| formula | space group | system | theory | remark | work function [eV] |
|---|---|---|---|---|---|
| (11-20)-oriented hexagonal LaCo2 surface | No. 191 | slab thickness = 9.7 Å | HISS | doubtful | 3.07 |